First-principles data

r²SCAN+rVV10 gives a single Ru adatom on graphene under 3% of biaxial tension a distance to the closest C atom at the energetically most favorable site of 2.24 angstrom, a height above the topmost atom of the clean surface at the most stable adsorption site of 1.67 angstrom, a Bader charge at the lowest-energy site of 0.50 e and a magnitude of the adatom's Hirshfeld magnetic moment (spin only) at the lowest-energy site of 1.72 Bohr magnetons.

r²SCAN+rVV10 predicts that an isolated Ir adatom on the bare TiC(100) surface has a distance to the closest C atom at the energetically most favorable site of 2.04 angstrom, a height above the topmost atom of the clean surface at the most stable adsorption site of 1.58 angstrom, a Bader charge at the lowest-energy site of -0.14 e and a magnitude of the adatom's Hirshfeld magnetic moment (spin only) at the lowest-energy site of 0.00 Bohr magnetons.

RPBE gives isolated Cu_ad on Co(0001) with a 1/4 ML C adlayer (remark: the added element's arrangement is assumed) a distance to the closest C atom at the energetically most favorable site of 1.93 angstrom, a height above the topmost atom of the clean surface at the most stable adsorption site of 1.02 angstrom, a Bader charge at the lowest-energy site of 0.35 e and a magnitude of the adatom's Hirshfeld magnetic moment (spin only) at the lowest-energy site of 0.02 Bohr magnetons.

r²SCAN+rVV10 gives a single Cu adatom on Ru(0001) with a quarter monolayer of C (remark: the added element's arrangement is assumed) a distance to the closest C atom at the energetically most favorable site of 1.93 angstrom, a height above the topmost atom of the clean surface at the most stable adsorption site of 0.97 angstrom, a Bader charge at the lowest-energy site of 0.36 e and a magnitude of the adatom's Hirshfeld magnetic moment (spin only) at the lowest-energy site of 0.01 Bohr magnetons.

GGA-PBEsol predicts that isolated Ru_ad on Rh(111) with a 1/4 ML C adlayer (remark: the added element's arrangement is assumed) has a shortest distance to an C atom at the transition state of the lowest-barrier hop of 1.88 angstrom, a perpendicular height at the transition state for the most favourable hop, referenced to the clean surface's highest atom of 0.91 angstrom, an atoms-in-molecules (AIM) charge at the saddle point of the minimum-barrier hop of 0.45 e and a magnitude of the adatom's Hirshfeld magnetic moment (spin only) at the easiest hop's transition state of 0.59 Bohr magnetons.

r²SCAN+rVV10 gives a single Mo adatom on Cu(100) with a quarter monolayer of C (remark: the adatom is metastable, as it's lower once it enters or rearranges the surface; the added element's arrangement is assumed) a distance to the closest C atom at the energetically most favorable site of 1.85 angstrom, a height above the topmost atom of the clean surface at the most stable adsorption site of 1.51 angstrom, a Bader charge at the lowest-energy site of 0.77 e and a magnitude of the adatom's Hirshfeld magnetic moment (spin only) at the lowest-energy site of 2.25 Bohr magnetons.